crystal; symmetry; functional; volume [Å³ per atom]
Cu3BiSe4; I-42m; SevenNet-0 (machine-learned potential); 24